{"compound": "BaLa2Hg3", "space_group": "P4/mmm", "system": "on the lattice of CaLa2Hg3", "method": "PBEsol", "remark": "without LO-TO splitting", "highest-frequency Γ mode without LO–TO splitting [cm^-1]": 108}
{"compound": "hexagonal LuHAt2", "space_group": "P6_3/mmc, no. 194", "system": "at 4 GPa", "method": "HSE06+D3", "remark": "without LO-TO splitting", "highest-frequency Γ mode without LO–TO splitting [cm^-1]": 964}
{"compound": "tau-MnAl", "space_group": "P4/mmm, no. 123", "system": "+0.5% uniaxial strain along [100]", "method": "PBEsol", "remark": "without LO-TO splitting", "highest-frequency Γ mode without LO–TO splitting [cm^-1]": 343}
{"compound": "monoclinic In2Te", "space_group": "C2/m, no. 12", "system": "-3% biaxial strain in the (001) plane", "method": "r2SCAN", "remark": "without LO-TO splitting", "highest-frequency Γ mode without LO–TO splitting [cm^-1]": 131}